DFT results

Q: What does r²SCAN give for P6_3mc GaN with a substitutional Sn_N concentration of 6.1×10²⁰ cm⁻³ (1.39% of N sites) (periodic array of neutral dopants, at the undoped r2SCAN lattice, no spin-orbit coupling) (remark: not checked against measurements)?
A: The shift of the valence band edge on doping (aligned at the host's cores) is -0.055 eV, the spectral weight kept by the valence band edge is 82 %, the share of the valence band edge on Sn is 0.5 %, the spin splitting of the valence band edge (minority minus majority) is 0.007 eV, the shift of the conduction band edge on doping (aligned at the host's cores) is 0.041 eV and the spectral weight kept by the conduction band edge is 95 %.

Task: estimate the LAK on r2SCAN geometries result for rhombohedral InGaZnO4 (R3m) with V substituting for 11.1% of the Ga (1.4×10²¹ dopants per cm³) (crystal with Ga and Zn in separate layers, periodic array of neutral dopants, at the undoped r2SCAN lattice, site symmetry m, no spin-orbit coupling) (remark: not checked against measurements; another form is close in energy, and other methods may prefer it).
Answer: shift of the valence band edge on doping (aligned at the host's cores) 0.039 eV, spectral weight kept by the valence band edge 96 %, share of the valence band edge on V 0.8 %, spin splitting of the valence band edge (minority minus majority) 0.026 eV, shift of the conduction band edge on doping (aligned at the host's cores) 0.113 eV and spectral weight kept by the conduction band edge 97 %